First-principles data

carbon (C), 2D sheet, +0.5% in-plane uniaxial strain perpendicular to the shortest lattice vector; MACE-MPA-0 (machine-learned potential); energy relative to the unstrained cell 0.573 meV/atom; uniaxial stress, positive in tension 1.415 N/m
Sc3AlN4 [Pm, monoclinic], -3% equibiaxial strain in (010); PBE; energy relative to the unstrained cell 13.22 meV/atom; mean in-plane stress, positive in tension -5.268 GPa
TiNbN2 [P4/mmm], -0.8% uniaxial strain along [001]; PBEsol; energy relative to the unstrained cell 1.297 meV/atom; uniaxial stress, positive in tension -5.101 GPa
4H-SiC [P63mc], +0.75% biaxial strain in the (0001) plane; Vashishta (force field); energy relative to the unstrained cell 1.654 meV/atom; mean in-plane stress, positive in tension 3.335 GPa
Mg6CdZnO8 [P2/m, monoclinic], +1% equibiaxial strain in (010); r²SCAN; energy relative to the unstrained cell 2.029 meV/atom; mean in-plane stress, positive in tension 3.540 GPa
GeSiO4 [Cmmm], +2.4% uniaxial strain along [100]; SevenNet-l3i5 (machine-learned potential); energy relative to the unstrained cell 6.930 meV/atom; uniaxial stress, positive in tension 10.28 GPa
SC16 gallium(III) arsenide, -3% equibiaxial strain in (111); MACE-MPA-0+D3(BJ) (machine-learned potential); energy relative to the unstrained cell 14.69 meV/atom; mean in-plane stress, positive in tension -3.803 GPa
Sn3PbSe2Te2 [I4/mmm, tetragonal], +1.5% equibiaxial strain in (001); MACE-MPA-0 (machine-learned potential); energy relative to the unstrained cell 4.382 meV/atom; mean in-plane stress, positive in tension 1.454 GPa